Simulation summary

Rh(CO)(acac) adsorbed on the (111) facet of Rh, acac: acetylacetonate by rev-vdW-DF2 → length of the Rh–C bond in the adsorbed state 1.98 Å